DFT results

[r²SCAN] Rb2Cu2TeS [Pmmn], (001)-oriented surface: IP = 3.41 eV
[r²SCAN+rVV10] LiInHfZrS6 [C2/c], (001) surface: IP = 6.25 eV
[r²SCAN] defect pyrochlore CsTaTeO6 [Imma], (011)-oriented surface: IP = 4.64 eV
[r²SCAN+rVV10] TlDyP2Se6 [P21], (001)-oriented surface (remark: 4f levels left out): IP = 5.07 eV
[r²SCAN] TiSn7O16 [Immm], (010) surface: IP = 7.66 eV
[r²SCAN] Ca6Dy4As6S3 [C2/m], (151)-oriented surface (remark: 4f levels left out): IP = 3.84 eV
[r²SCAN] rock-salt magnesium monosulfide, (100)-oriented surface: IP = 5.72 eV
[r²SCAN+U] double perovskite Ca2FeTaO6, (100)-oriented surface: IP = 5.87 eV
[r²SCAN] lithium nitridoferrate(III) [Ibam], (121)-oriented surface: IP = 2.77 eV
[r²SCAN] BiIn2O3F3 [P2/c], (010)-oriented surface: IP = 7.98 eV
[r²SCAN] La3GaOS5 [Pnma], (001)-oriented surface: IP = 6.74 eV
[r²SCAN] diindium trioxide [R-3], (21-34)-oriented surface: IP = 5.80 eV [lab value: In2O3 (Ia-3): ionisation energy = 8.15 eV]